First-principles data

a-SiO2 model D with S hopping by the O-Si(IV)-O route around site 128 (Si-O-Si = 150° and 133°) by r2SCAN (CP2K, relaxed) => net energy change on hopping -1.67 eV
O hopping along Si⁰-Si³⁺-O at a Si(111)/SiO2 interface, model E (entry 30: Si-Si 2.35 Å, Si-O-Si 131°) at -1.5% strain with charge +1 by HSE06 => net energy change on hopping 6.35 eV